With mBEEF, we obtain for KLiAl2Si2 (P4mm) a formation enthalpy of -0.1 eV per atom.
With r2SCAN-L, we obtain for Rh3Zn2Sb (P-3m1) (remark: doubtful: it includes the strain energy of another functional's geometry) a formation enthalpy of -0.4 eV per atom.
Calculations on Zn7S2Se2Te3 (R3m) with PBEsol+D3(BJ) (remark: doubtful: it includes the strain energy of another functional's geometry) yield a formation enthalpy of -0.4 eV per atom.
Calculations on ScTi3 (Cmcm) with rev-vdW-DF2 (remark: doubtful: it includes the strain energy of another functional's geometry) yield a formation enthalpy of 0.0 eV per atom.